r²SCAN+rVV10 gives Cs3LaPu2Te6 [C2/m] a sizes of spin moments (with spin-orbit coupling, Pu) of 4.80 μB. r²SCAN gives AmTa3O9 [P2_1/m] a sizes of spin moments (with spin-orbit coupling, Am) of 5.30 μB.